First-principles data

We ran HSE06 on S substituting for Se (site 6 of 6) in Mg3Cd5Se8 in Pm (1 in 16) and found that its calculated largest gap near EF is 2.294 eV and its calculated E_LUMO − E_HOMO is 2.294 eV.
When a (110)-oriented surface of Co2Ti3 in #123 (4.2 Å thick layer) is calculated with PET-OMat-S (machine-learned potential), the γ_surf is 1.60 J/m^2.